DFT results

Formula & Space group & Case & Theory & Remark & Result & measured \\
\hline
ScHfIrCo & F-43m & - & PBEsol & - & electronic density of states near the Fermi level (within about 0.4 eV) 0.615 states/eV per atom; spin polarization P close to the Fermi level 6.35 %; maximum local spin moment 0.974 μB & - \\
monoclinic Ca$_2$Hf$_3$O$_8$(110) & C2/m, #12 & 16.4-Å-thick slab & r²SCAN & - & electron affinity χ 1.8 eV & - \\
Ba3Ca & C2/m & neutral Ca-on-Ba antisite (site 1 of 3), 32-atom cell, Ba-rich & PBEsol & - & formation energy -0.1 eV & - \\
monoclinic Nb$_4$Co$_3$Ni$_3$Al$_2$ & Pm, #6 & - & LDA & doubtful: it includes the strain energy of another functional's geometry & enthalpy of mixing ΔH$_{mix}$ from the P63/mmc end members Nb$_2$Co$_3$Al and Nb$_2$Ni$_3$Al -7.463 meV/atom & - \\
trigonal Li$_2$ZrF$_6$(11-20) & P-31m, #162 & 10.0-Å-thick slab & vdW-DF2 & - & ionization potential (IP) 8.7 eV & - \\
orthorhombic Cu$_2$HgSiS$_2$Se$_2$ & Fmm2, #42 & - & r²SCAN & - & a 7.919 Å; b-axis lattice constant 7.965 Å; unit-cell parameter c 10.57 Å & - \\
trigonal Zr$_8$NO$_2$(10-10) & P-3m1, #164 & 5.8-Å-thick slab & PBEsol & - & electronic density of states near the Fermi level (within about 0.2 eV) 1.106 states/eV per atom & - \\
UMn4P2 & P42/mnm & (001) surface, 5.4 Å film & PBEsol & doubtful & electronic density of states near the Fermi level (within about 0.2 eV) 1.644 states/eV per atom; spin polarization P close to the Fermi level 26.86 %; maximum local spin moment 2.240 μB & - \\
rhombohedral Sc$_2$PBi & R-3m, #166 & Sc-site La, 1 of 14 replaced & optB88-vdW & doubtful: it includes the strain energy of another functional's geometry & ΔE$_{sub}$ 0.2 eV & - \\
cubic CuAuSn & F-43m, #216 & neutral Sn-on-Au antisite defect, supercell of 24 atoms & WC & - & electronic density of states near the Fermi level (within about 0.4 eV) 0.356 states/eV per atom & - \\
chalcopyrite AgInTe$_2$ & - & - & revTPSS & doubtful: it includes the strain energy of another functional's geometry & ΔH$_f$ -0.2 eV/atom & formation enthalpy -123 kJ/mol \\
tetragonal SrAuF$_4$ & I4/mcm, #140 & - & r2SCAN+SOC & - & electronic density of states near the Fermi level (within about 0.4 eV) 0.448 states/eV per atom & - \\
hexagonal TaV$_2$ & P6$_3$/mmc, #194 & neutral vanadium vacancy (6-fold site), supercell of 36 atoms & r2SCAN+SOC & - & electronic density of states near the Fermi level (within about 0.4 eV) 0.988 states/eV per atom & - \\
Ta3Ir2PdGaAlIn & Pm & - & r²SCAN & - & electronic density of states near the Fermi level (within about 0.4 eV) 0.455 states/eV per atom; enthalpy of mixing ΔH$_{mix}$ from the Amm2 end members Ta$_3$Ir$_2$PdGaAl$_2$ and Ta$_3$Ir$_2$PdGaIn$_2$ 5.179 meV/atom & - \\
WMoS2Te2 & R3m & Bi substituting for Mo, 1 in 4 & r2SCAN+rVV10 & - & ΔE$_{sub}$ 4.4 eV & - \\
cubic PdSe$_2$ & Pa-3, #205 & Pd-site Ga, 1 of 8 replaced & rVV10+SOC & - & ΔE$_{sub}$ 0.2 eV & - \\